crystal, space group, system, functional, remark, result
α-cristobalite SiO2(101) with 4.9 single silanols per nm², -, "reaction O-Mn(EtCp)* + NH3 → O-Mn(NH2)* + EtCpH (co-reactant's ligand exchange; following O-H* + Mn(EtCp)2 → O-Mn(EtCp)* + EtCpH; the grafted Mn is bonded to one O and one OH of the surface), 1.63 nm² cell", r2SCAN+rVV10, this method missed its lab check on barriers; a lower path may exist; other bonds change too, reverse barrier from the adsorbed products 1.48 eV
bare TiN(100), -, "Cl atom (in BCl2; bonded to B, and to Ti of the surface; one of 2 alike) of the adsorbed product of the step BCl3 → BCl2* + Cl*, coverage 0.86 per nm²", PBEsol ΔSCF on r2SCAN+rVV10 geometries, not checked against measurements; the product may have lower forms, "BE(Cl 2p3/2) + Φ(adsorbate-free surface) − BE(Cl 2p3/2, Cl bonded to B in BCl3 gas) -4.26 eV"
"bond-breaking attack by aqueous HF, with H3O⁺ present, on the Ga–O bond of the Ga-silicate model cluster Ga(OH)2(H2O)–OSi(OH)3", -, "3 further explicit waters, etchant at 1 mol/L, its parts already together, a path on which the metal first binds the new group", r2SCAN-D4/SMD//B3LYP-D4, "this method missed its lab check; includes the metal's uptake of water; the metal may hold too few waters; forms with a further bridge, which can be much lower, were left out", "G_rel of the reactant complex (RC) at 25 °C, with the infinitely separated reactants set to zero -50.8 kJ/mol; relative free energy ΔG of IM1 at 25 °C (bond still intact, new ligand other than water at the metal centre, separated reactants taken as zero) -71.7 kJ/mol; Gibbs free energy of the second transition state (H transfer) relative to the separated reactants at 25 °C -48.7 kJ/mol; Gibbs free energy change at 25 °C from the separated reactants to the second intermediate, with the bond intact and a new non-water ligand on the metal center -51.8 kJ/mol; free energy of the third transition state (Ga-O bond breaking) with respect to the isolated reactants at 25 °C -26.5 kJ/mol"
beta-Si3N4, P63/m, "Hf on Si's site next to Mg on Si's site, in its lowest form at each charge", DD-r2SCAN, its two charges lie on unlike sites or axes; not checked against measurements, charge-state transition level (0/-) referenced to the VBM 1.09 eV; pressure coefficient of ε(0/-1) − E_V 10 meV/GPa; linear pressure coefficient of E_CBM − ε(0/-1) 5 meV/GPa
HfO2/SiO2/(001) Si heterostructure, -, O atom (bonded to 3 Hf at 1.98 to 2.16 Å; 1.6 Å from the defect's centre; 0.9 Å into the amorphous HfO2 from the SiO2/HfO2 interface nearest the channel's upper face) at an O vacancy (charge 0; 1.6 Å into the amorphous HfO2 from the SiO2/HfO2 interface nearest the channel's upper face) in a stack, DFT-HSE06, one small model of the interface; atoms move off their sites; the defect has rebonded away from its first site, IAO partial charge on O in the ground state -0.69 e
dissociation of Si3H8* into SiH3SiH2* and SiH3* on the Si-terminated Mo3Si(110) slab precovered by PF3 at 3.7 per nm², -, 1.35 nm² cell, harmonic transition-state theory on rev-vdW-DF2, "this method missed its lab check on clean surfaces' barriers; the layer rearranges into a higher form than its reference, and a lower one may exist", "decadic logarithm of the forward rate coefficient in s⁻¹ at 200 °C 2.4; decadic logarithm of the forward rate coefficient in s⁻¹ at 300 °C 4.2; decadic logarithm of the forward rate coefficient in s⁻¹ at 400 °C 5.4; log10 of the reverse reaction rate per site in s⁻¹ at unit coverages and 300 °C -1.5; log10(reaction probability per collision from the gas) at 300 °C, site blocking by the layer ignored -3.6"
RhCp(CO)2 adsorbed on Rh(211) precovered with 7.9 NH per nm², -, 1.78 nm² cell, r2SCAN+rVV10//rev-vdW-DF2, "the same calculation in rev-vdW-DF2 missed its lab check on clean surfaces; an adsorbate's ring lies on the surface, and has nearly left its metal; a bond is so stretched that an adsorbate may be little more than its pieces; it may split as it lands; the slab's lower magnetic state isn't used", adsorption energy difference from the bare surface (positive if weaker) 1.63 eV
NH3-promoted hydrolytic cleavage of the Si–N bond of Si(OSiH3)(NH2)2-NHSiH3 (a cluster representing silicon oxynitride) in water, -, "3 further explicit waters, etchant at 1 mol/L, associative path", ωB97M-V/SMD//B3LYP-D4, this method missed its lab check, "ΔE_elec of the adduct intermediate Int3 vs. separated reactants -82.4 kJ/mol; ΔE_el(TS4, H transfer) vs. separated reactants -27.8 kJ/mol; ΔE(INT4, adduct) vs. separated reactants -31.0 kJ/mol; hydrogen-transfer TS5 electronic energy relative to separated reactants -29.7 kJ/mol; ΔE_el(INT5, adduct) vs. separated reactants -46.3 kJ/mol; TS6 electronic energy relative to separated reactants (Si-N bond breaking) -39.7 kJ/mol"
gas-phase dissociative ionization e⁻ + Si(OMe)3(dmae) → Si(OMe)2(dmae) + OCH3⁺ (rearranged) + 2 e⁻, -, dmae: 2-dimethylaminoethoxo, r2SCAN-D4//ωB97X-D3(BJ), not checked against measurements, thermochemical threshold E_th(0 K) 12.19 eV
Ta4N5, I4/m, "interstitial B, most stable site, B next to 3 N, B taken from α-rhombohedral B", RPBE on rescaled r2SCAN geometries, not checked against measurements, solution energy without ZPE correction 2.96 eV
otherwise H-saturated 3C-SiC(001)-2×1 slab, -, "reaction C2H4(g) → C2H4* (addition to dangling bonds; one C atom bonds to the bare site) at a bare Si atom, a neighbouring Si bears H, 1.52 nm² cell", transition-state theory on RPBE//r2SCAN+rVV10, r2SCAN+rVV10 missed its lab check on barriers, "log10 of the number of barrier crossings per second per free site from the gas at 1 Torr, 1100 °C 1.6; log10 of the number of barrier crossings per second per free site from the gas at 1 Torr, 1350 °C 1.9; log10 of the number of barrier crossings per second per free site from the gas at 1 Torr, 1600 °C 2.1"
Ge4SeS3, P-1, "Bi substitutional on Se, an ordered alloy", G₀W₀@r2SCAN + r2SCAN+rVV10 relaxation energies, "spin-orbit coupling matters here, and is left out; not converged with the cell's size; not checked against measurements", charge-state transition level (0/-) referenced to the VBM 0.63 eV
polar orthorhombic Hf0.5Zr0.5O2 (space group 29) with cation-site Sr at 6.25% and compensating O vacancies on 3.12% of the O sublattice, -, "(001) film at 0% biaxial strain, one quasi-random Hf15Zr15Sr2O62 cell", r2SCAN+rVV10, not checked against measurements, calculated energy gap (counting any defect levels) 4.01 eV
clean MgO(100) slab, -, "surface Mg atom (bonded to 3 O, and to C of the adsorbate; 0.5 Å above the adsorbate-free surface's top heavy atom) beside the adsorbed product of the step AlMe3 → AlMe2* + Me*, coverage 0.71 per nm²", r2SCAN+rVV10, the product may have lower forms, Mg-O bond length (min) 2.09 Å; largest bond length d(Mg–O) 2.21 Å; surface–adsorbate Mg–C bond length 2.16 Å
fluorinated m-ZrO2(-111) with 18.0 F/nm², -, "reaction Zr(acnac)3* + F* → Zr vacancy + ZrF(acnac)3(g) (acnac = 4-iminopent-2-en-2-olate) at a top Zr atom (originally bonded to 6 F; already out on the surface, 6.4 Å from its lattice site), in a rebuilt form of the surface, 1.33 nm² cell", ωB97M-V//r2SCAN+rVV10, "not checked against measurements; crowded by its periodic images; includes a rearrangement of the surface; the last uptake includes an O atom's return to its site; the surface has many rebuilt forms, and lower ones may exist; the surface is metastable, as it has a lower form", energy to desorb the etch product 4.17 eV
"Mo-N scission by H3PO4 at an oxidized Mo nitride surface (aqueous, cluster model MoO2(OH)-NHMoO2OH)", -, "3 further explicit waters, etchant at 1 mol/L, a path on which the metal first binds the new group", r2SCAN-D4/SMD//B3LYP-D4, "this method missed its lab check; no saddle was found, so a constrained structure stands in for it; includes the metal's uptake of water; the metal may hold too few waters; forms with a further bridge, which can be much lower, were left out", free energy of the third transition state (Mo-N bond breaking) with respect to the isolated reactants at 25 °C -29.6 kJ/mol
gaseous Hf(CF3)(OMe)3, -, name: trimethoxo(trifluoromethyl)hafnium, G0W0@ωB97X-D3(BJ)//ωB97X-D3(BJ), not checked against measurements, "binding energy of occupied level 13, counted from the highest, with levels of like energy grouped 22.0 eV; binding energy of occupied level 14, counted from the highest, with levels of like energy grouped 22.3 eV; binding energy of occupied level 15, counted from the highest, with levels of like energy grouped 30.5 eV; binding energy of occupied level 16, counted from the highest, with levels of like energy grouped 36.7 eV; binding energy of occupied level 17, counted from the highest, with levels of like energy grouped 39.1 eV"
o-HfO2(100) on a-Al2O3, -, O atom (bonded to 2 Al at 1.67 to 1.68 Å with an angle of 159°; 2.4 Å into the amorphous Al2O3 from the interface) in a stack, PBEsol ΔSCF on HSE06 geometries, atoms' shifts narrowly missed their lab check; one small model of the interface, "O 1s core-electron binding energy shift (ΔCEBE), with the a-Al2O3 interior average set to zero -1.16 eV; O 1s XPS shift (initial-state part, referenced to the average peak position inside the amorphous Al2O3 film) -1.06 eV; final-state screening component of the O 1s XPS shift from the mean line in the bulk-like region of the amorphous Al2O3 -0.10 eV"
N_O in the a-HfO2/a-SiO2 stack between TiN(001) contacts with 1.7 excess O per nm², -, "7.2 Å from the electrode's outer plane at interface 1 (with the amorphous HfO2), in the amorphous HfO2, at a site bonded to 3 Hf, 8.6×10¹³ per cm²", DFT-HSE06, one site in one model, "defect-induced gain in Bader electrons of the electrode -0.52; N–Hf bond length, the shortest bond of the N atom 1.970 Å; QTAIM atomic charge of N -1.74 e"
"near-interfacial V_O defect with one S atom added, a-HfO2 on a-InGa3Zn2O8", -, 0.7 Å into the amorphous InGa3Zn2O8 from interface 1, DFT-HSE06, one site in one model, "total spin moment in charge state +5 1 Bohr magnetons; nearest-neighbor distance of the S atom, to O, charge state +5 1.484 Å; Q(S) from IAO analysis, charge state +5 1.23 e; Hirshfeld spin population of the most spin-polarized atom, S, charge state +5 0.45 Bohr magnetons"
underdense amorphous InGaZnO4 of density 5.53 g/cm³, -, metal atom (of those within 4 Å) whose 1s level changes most at an O vacancy (charge +2), r2SCAN ΔSCF, "not checked against measurements; a learned potential made the glass; without the cell's charged background, about 0.2 eV higher per unit of positive charge; some sites include a lasting rearrangement of the glass", "average Zn 2p chemical shift at 9 zinc sites from the mean zinc binding energy in the defect-free film 0.72 eV; minimum Zn 2p core-level shift (CLS) across 9 Zn sites, referenced to the mean Zn binding energy in the defect-free film -0.22 eV; Zn 2p core-level binding energy shift relative to the Zn average in the defect-free film (maximum over 9 sites where the atom is Zn) 1.13 eV; Zn 2p core-level shift (CLS) averaged over the 6 sites with 3 O as bonded neighbours and referenced to the mean Zn binding energy in the defect-free film 0.91 eV"
"fourth transition state (TS4) of water attack, assisted by H3PO4, on the Si-N bond of the silicon nitride model cluster SiF3-NHSi(OH)3 in aqueous solution", -, "3 further explicit waters, etchant at 1 mol/L, associative path; at this point: H transfer", B3LYP-D4/C-PCM, -, Si–N distance to the leaving group 1.978 Å; magnitude of the imaginary vibrational frequency 498 cm^-1
regular Al-Sn bond near the interface of amorphous Al2O3 on SnO(001), -, "0.7 Å into the SnO from interface 1, total charge 0, reaction: Al-Sn + NH3 → Al-NH2 + H-Sn", r2SCAN+rVV10 + harmonic transition-state theory, one path at one site in one model; may include a change elsewhere in the stack; only H's modes are counted; no tunnelling; not checked against measurements, "ratio of forward rate constants for H and D, k_f(H)/k_f(D), at 125 °C 4.9; ratio of forward rate constants for H and D, k_f(H)/k_f(D), at 400 °C 2.6; kinetic isotope effect on the reverse rate constant, k_H/k_D, at 125 °C 1.7; kinetic isotope effect on the reverse rate constant, k_H/k_D, at 400 °C 1.5"
cubic diamond (C), -, "complex formed by a C interstitial and substitutional B, charge 0, spin 1/2, about Cs symmetry, nucleus: C with 2 C at 1.25 to 1.35 Å and 1 B at 1.54 Å, part of the defect and with the most spin", PBEsol on HSE06 geometries, -, isotropic HFCC for ¹³C 56.6 MHz; anisotropic ¹³C HFC A_aniso (A∥ = A_iso + 2A_aniso) 71.6 MHz; Voronoi spin population of the atom 0.592 electrons
wurtzite AlN, P63mc, "Si on Al's site next to Zn on Al's site, charge +1, spin 1/2, about C1 symmetry, nucleus: N with 3 Al at 1.84 to 1.89 Å and 1 Zn at 1.95 Å, 3.28 Å from the atom with the most spin", DFT-HSE06, -, smallest-magnitude principal value of the ¹⁴N hyperfine tensor -0.96 MHz; ¹⁴N principal hyperfine coupling constant (middle by magnitude) -1.02 MHz; ¹⁴N HFC tensor principal value of greatest magnitude 8.59 MHz; core-polarization contribution to the ¹⁴N isotropic hyperfine coupling constant -3.09 MHz
6-cation-layer unsupported (101) slab of anatase TiO2 (space group I41/amd), -, "2×1 cell, bare, doped with 2 In for Ti and 1 O vacancy per 39 Å² cell, dopants in the outermost cation layer", PBEsol on r2SCAN+rVV10 geometries, the same calculation in r2SCAN+rVV10 missed its lab check, "segregation energy per In atom from the film center, negative if favored -0.218 eV per In"
zinc-blende ZnS, F-43m, "Al on Zn's site next to Na on Zn's site, charge 0, Cs symmetry, local vibrational mode: the 2nd highest of 5 found about its light atoms, mainly a stretch of S-Al", PBEsol at r2SCAN's lattice, "the defect has a further local mode, which wasn't calculated", "harmonic mode frequency ω (64-site supercell, Brillouin zone sampled at one point) 420 cm^-1"
Co diffusion along the Σ19 (331)[1-10] symmetric tilt grain boundary in fcc Cu, -, -, RPBE, the same calculation in r2SCAN missed its lab check, "sum of migration energy along [1-10] and any defect formation energy 1.08 eV; sum of migration energy along [11-6] and any defect formation energy 1.14 eV; change in diffusion activation energy from bulk to boundary (direction of lowest activation energy) -0.76 eV; activation energy in the easiest direction minus the bulk value, plus the segregation energy -0.76 eV"
a-Ga-Zn-O (cation ratio Ga:Zn = 5:1), -, "Zn atom (bonded to 4 O at 1.89 to 2.02 Å), defect-free, quenched sample 5", DFT-r2SCAN, such values missed their lab check; a learned potential made the glass, ⁶⁷Zn quadrupolar coupling constant C_Q 18.0 MHz; quadrupole asymmetry parameter η 0.70
the gas-phase oxidative addition MoBr4 + HI → MoHBr4I, -, -, ωB97X-D3(BJ), "a species has a lower, rearranged form", Mo Hirshfeld charge (product) 0.48 e
a-In-Zn-O (cation ratio In:Zn = 1:2), -, "O atom (neighbours Zn at 1.98 Å (which has 4 O), Zn at 1.99 Å (4 O), Zn at 2.02 Å (4 O), In at 2.15 Å (5 O)), defect-free, quenched sample 4", LAK ΔSCF on r2SCAN geometries, not checked against measurements; a learned potential made the glass, "E_B(O 1s) − ⟨E_B(O 1s, defect-free film)⟩ 0.46 eV"
Al(CH3CH(CH2)CH3)2* + CuCl* → Al(CH3CH(CH2)CH3)2Cl* + Cu* on the Al/Cu-terminated (101) surface of θ-CuAl2, -, -, harmonic transition-state theory on rev-vdW-DF2, "this method missed its lab check on barriers; the saddle is only one stage's, and another may be higher; DFT didn't follow the whole path", "log10(k_f/s⁻¹) at 200 °C, per site at unit coverages 11.4; log10(k_f/s⁻¹) at 300 °C, per site at unit coverages 11.4; log10(k_f/s⁻¹) at 400 °C, per site at unit coverages 11.5; log10 of the reverse reaction rate per site in s⁻¹ at unit coverages and 300 °C 10.3"